[DFT (PBEsol)] tetragonal Be1 Cd1 Se2 (P4̄m2), neutral Be vacancy (V_{Be}), 32 atoms per supercell: theoretical widest DOS gap near the Fermi level EF = 1.492 eV, theoretical energy of the lowest unoccupied state relative to the highest occupied state = 0.000 eV